Simulation summary

[r2SCAN] Na3LaO3 (space group Pm-3m, #221): E_form = -2.26 eV per atom
[HSE03] TiAg3 (space group P63/mmc, #194): calculated band-gap energy = 0.00 eV
[PBEsol] BaBe2PAs (space group I4mm, #107): elastic stiffness constant C44 = 44.00 GPa, Hill-averaged Poisson ratio = 0.229, polycrystalline longitudinal sound velocity = 5.210 km s⁻¹, isotropic aggregate VS = 3.090 km s⁻¹, Debye temperature (elastic) = 386.5 K
[HISS+SOC] NbRuCu (space group P63/mmc, #194), on the lattice of NbRuIr: calculated band-gap energy = 0.00 eV